{"compound": "supported Ir4 cluster on the bare (10-10) facet of ZnO in the wurtzite (B4) structure", "method": "r2SCAN+rVV10", "remark": "this method missed its lab check; reactions weren't searched for, so a lower one may exist", "energy of the surface-bond-breaking configuration relative to the lowest-energy intact configuration [eV]": -0.77}
{"compound": "a 4-atom Mo cluster on Ru(0001), with a quarter layer of O in hcp hollows (2×2)", "method": "r2SCAN+rVV10", "remark": "the slab's magnetism may be an artefact; this method missed its lab check; reactions weren't searched for, so a lower one may exist", "energy of the surface-bond-breaking configuration relative to the lowest-energy intact configuration [eV]": -5.57}
{"compound": "Ta_2 on the α-cristobalite SiO2(101) surface, surface F concentration 4.9 nm⁻²", "method": "r2SCAN+rVV10", "remark": "this method missed its lab check; reactions weren't searched for, so a lower one may exist", "energy of the surface-bond-breaking configuration relative to the lowest-energy intact configuration [eV]": -3.14}
{"compound": "3-atom Mo nanocluster on adsorbate-free beta-Mo2N(001)", "method": "DFT (PBEsol)", "remark": "the same calculation in r2SCAN+rVV10 missed its lab check; reactions weren't searched for, so a lower one may exist", "energy of the surface-bond-breaking configuration relative to the lowest-energy intact configuration [eV]": -0.23}
{"compound": "In_6/H:Si(100)-(2×1), each dimer atom singly H-capped", "method": "r2SCAN+rVV10", "remark": "this method missed its lab check; reactions weren't searched for, so a lower one may exist", "energy of the surface-bond-breaking configuration relative to the lowest-energy intact configuration [eV]": -0.08}
{"compound": "supported Ru_4 cluster on the θ-TaN(0001) surface with a complete NH layer in the next N positions", "method": "DFT (PBEsol)", "remark": "an idealized termination; the same calculation in r2SCAN+rVV10 missed its lab check; reactions weren't searched for, so a lower one may exist", "energy of the surface-bond-breaking configuration relative to the lowest-energy intact configuration [eV]": -0.77}
{"compound": "Ir_2 on TiN(111) whose next N layer is fully replaced by O", "method": "r2SCAN+rVV10", "remark": "an idealized termination; this method missed its lab check; reactions weren't searched for, so a lower one may exist", "energy of the surface-bond-breaking configuration relative to the lowest-energy intact configuration [eV]": -1.37}
{"compound": "Ti ad-cluster of 5 atoms on Al(111)", "method": "r2SCAN+rVV10", "remark": "this method missed its lab check; reactions weren't searched for, so a lower one may exist", "energy of the surface-bond-breaking configuration relative to the lowest-energy intact configuration [eV]": -2.56}
{"compound": "a 5-atom W cluster on a free monolayer of MoS2, with one top S in 16 missing", "method": "r2SCAN+rVV10", "remark": "this method missed its lab check; reactions weren't searched for, so a lower one may exist", "energy of the surface-bond-breaking configuration relative to the lowest-energy intact configuration [eV]": -1.64}
{"compound": "a 4-atom Ru cluster on monolayer 1T-PtSe2", "method": "r2SCAN+rVV10", "remark": "this method missed its lab check; reactions weren't searched for, so a lower one may exist", "energy of the surface-bond-breaking configuration relative to the lowest-energy intact configuration [eV]": -3.85}
{"compound": "a 5-atom Al cluster on 4H-SiC(0001), with one H on each top Si atom", "method": "r2SCAN+rVV10", "remark": "this method missed its lab check; reactions weren't searched for, so a lower one may exist", "energy of the surface-bond-breaking configuration relative to the lowest-energy intact configuration [eV]": -0.49}
{"compound": "a 5-atom Ni cluster on bare tetragonal W2N(001), of the β-Mo2N type", "method": "DFT (PBEsol)", "remark": "the surface is metastable, as it has a lower form; the same calculation in r2SCAN+rVV10 missed its lab check; reactions weren't searched for, so a lower one may exist", "energy of the surface-bond-breaking configuration relative to the lowest-energy intact configuration [eV]": -1.91}
{"compound": "1T-HfS2-monolayer-supported Ni6 cluster", "method": "r2SCAN+rVV10", "remark": "this method missed its lab check; reactions weren't searched for, so a lower one may exist", "energy of the surface-bond-breaking configuration relative to the lowest-energy intact configuration [eV]": -0.70}